DFT results

At the DFT (r2SCAN) level, a (221)-oriented surface of ZrAuAl<sub>2</sub> [No. 123] shows an electron work function of 4.07 eV.